According to r2SCAN with spin–orbit coupling, electron carriers in MgAlO(PO₄) (P2₁/c) has a Seebeck coefficient at 600 K (doping 1e+18 per cm³) of -491 μV/K, a Seebeck coefficient at 600 K (doping 1e+19 per cm³) of -296 μV/K and a Seebeck coefficient at 600 K (doping 1e+20 per cm³) of -122 μV/K.
According to r2SCAN with spin–orbit coupling, electron carriers in AgTaO₃ (silver tantalate) (R-3c) has a Seebeck coefficient at 600 K (doping 1e+18 per cm³) of -690 μV/K, a Seebeck coefficient at 600 K (doping 1e+19 per cm³) of -492 μV/K, a Seebeck coefficient at 600 K (doping 1e+20 per cm³) of -297 μV/K and a Seebeck coefficient at 600 K (doping 1e+21 per cm³) of -119 μV/K.